formula; symmetry; observed; functional; remark; net spin moment [μB/atom]
GaNb4Se8; R3m, rhombohedral; -; r2SCAN; the magnetic order is undecided; 0.08
ScGa15N16; I-43m, cubic; -; HSE06; -; 0.00
Ca2ZnH6; P42/mnm, tetragonal; -; HSEsol; -; 0.00
CoInGa2(BO3)4; R-3, rhombohedral; -; r2SCAN; -; 0.00
LaCo; R-3m, rhombohedral; -; r2SCAN; -; 0.98
CoNi2OsIr2Pt4; P4mm, tetragonal; -; r2SCAN; the magnetic order is undecided; 0.00
Re2Al2GeSi; P4mm, tetragonal; -; r2SCAN; -; 0.00
CoNi9; P21; Co0.1Ni0.9 (alloy, fcc, Fm-3m): saturation moment per atom = 0.712 μB (298 K); r2SCAN; -; 0.85
Ca2Sc8Pt9; I4/mmm; -; r2SCAN; -; 0.00
Ge13As4Te2; Fd-3m, cubic; -; r2SCAN+rVV10; -; 0.00
Be27PoS26; P3m1, trigonal; -; r2SCAN; -; 0.00
Ir2(SO4)3; Ia-3d; -; HSE06; -; 0.00
KNa11BiNb3O16; P1; -; r2SCAN; -; 0.00
ScAlHf3MoN6; C2, monoclinic; -; r2SCAN; -; 0.00
Nb3Mo18Tc4S47; P3; -; r2SCAN+rVV10; the magnetic order is undecided; 0.04
MgBeSi2P4; Pc, monoclinic; -; HSE06; -; 0.00
kesterite Cu2ZnSiTe4; -; -; r2SCAN; -; 0.00
CsMn6Ir4As2; I4/mmm, tetragonal; -; r2SCAN; -; 0.00
ZrWTeO8; P1, triclinic; -; r2SCAN; -; 0.00
Ta6NbVP8; Pmm2, orthorhombic; -; PBEsol; -; 0.00
PbLa31O32Se8S16; Pmm2; -; r2SCAN; -; 0.00
Sm2MnRhO6; P21/c, monoclinic; -; r2SCAN; 4f moments left out; 0.00
antiperovskite Ca3SnO; Pm-3m, cubic; -; r2SCAN+rVV10; -; 0.00
Pt2Cu; P-3m1, trigonal; -; r2SCAN; -; 0.00